DFT results

TaW₂Ru (F4̄3m) was studied in rMS-RPBEl, where its D(E) averaged from about 0.2 eV below to about 0.2 eV above E_F equals 0.699 states/eV per atom and its mean Fermi speed equals 4.237 10⁵ m/s.
Within DFT (r2SCAN), ScNb₂Si (P4/mmm) (on the lattice of ScNb2Al) is found to have a D(E) averaged from about 0.2 eV below to about 0.2 eV above E_F of 0.810 states/eV per atom, a directionally averaged bare plasma frequency of 4.374 eV, an intraband plasma frequency ω_p (E ∥ ab) of 4.588 eV, an ω_p ∥ c of 3.913 eV, a direction-averaged ρλ of 11.15 10⁻¹⁶ Ω m² and an in-plane ρλ product of 10.11 10⁻¹⁶ Ω m².
SrCaAuZn (Amm2) was studied in HSE12, where its D(E) averaged from about 0.2 eV below to about 0.2 eV above E_F equals 0.515 states/eV per atom and its mean Fermi speed equals 5.346 10⁵ m/s.
Within DFT (r2SCAN), LaPdAs2 (R-3m) (remark: doubtful: it relaxed to a cell whose proportions differ from the given one's by over 8%) is found to have a D(E) averaged from about 0.2 eV below to about 0.2 eV above E_F of 0.735 states/eV per atom, a mean Fermi speed of 4.651 10⁵ m/s, a Hill shear modulus of 9.87 GPa, a Young's modulus (Voigt–Reuss–Hill average) of 28.59 GPa, a stiffness matrix element C11 of 142.1 GPa and a stiffness matrix element C12 of 83.30 GPa.
Y₂Ru₃Cu (R3̄m) was studied in DFT (PBEsol), where its D(E) averaged from about 0.2 eV below to about 0.2 eV above E_F equals 1.034 states/eV per atom, its Hill shear modulus equals 47.23 GPa, its Young's modulus (Voigt–Reuss–Hill average) equals 129.3 GPa, its stiffness matrix element C11 equals 244.3 GPa, its stiffness matrix element C12 equals 172.5 GPa and its stiffness matrix element C13 equals 103.9 GPa.
Heusler ScCu2In (Fm-3m) was studied in DFT (PBEsol), where its D(E) averaged from about 0.2 eV below to about 0.2 eV above E_F equals 0.369 states/eV per atom and its mean Fermi speed equals 5.953 10⁵ m/s.
Within DFT (PBEsol), ZrRu₄Ga₃ (P4/mmm) is found to have a D(E) averaged from about 0.2 eV below to about 0.2 eV above E_F of 0.775 states/eV per atom, a Hill shear modulus of 93.87 GPa, a Young's modulus (Voigt–Reuss–Hill average) of 246.4 GPa, a stiffness matrix element C11 of 353.4 GPa, a stiffness matrix element C12 of 133.2 GPa and a stiffness matrix element C13 of 167.7 GPa.
TiSeTe (P-3m1) (on the lattice of HfSeTe) was studied in r2SCAN+D3(BJ) (remark: doubtful), where its D(E) averaged from about 0.2 eV below to about 0.2 eV above E_F equals 0.450 states/eV per atom.
Within DFT (r2SCAN), CuAgSn2N2O2 (Pm) (on the lattice of CuAgGe2N2O2) is found to have a D(E) averaged from about 0.2 eV below to about 0.2 eV above E_F of 0.060 states/eV per atom.
TiTaSi (P4/nmm) was studied in hybrid DFT (HSE06), where its D(E) averaged from about 0.2 eV below to about 0.2 eV above E_F equals 0.401 states/eV per atom.
Within DFT (PBEsol), Mg₂AuIn (Cmmm) is found to have a D(E) averaged from about 0.2 eV below to about 0.2 eV above E_F of 0.287 states/eV per atom, a mean Fermi speed of 10.56 10⁵ m/s, a directionally averaged bare plasma frequency of 8.210 eV and a direction-averaged ρλ of 9.425 10⁻¹⁶ Ω m².
Within DFT (PBEsol), Ti₂RuB₂ (P4/mbm) is found to have a D(E) averaged from about 0.2 eV below to about 0.2 eV above E_F of 0.201 states/eV per atom.